We ran r2SCAN on Ta2ZrPtSe8 (space group C2) (remark: doubtful: it includes the strain energy of another functional's geometry) and found that its energy relative to the composition-weighted average of TaPtSe<sub>4</sub> and TaZrSe<sub>4</sub> in their C2/c forms is 40.92 meV per atom.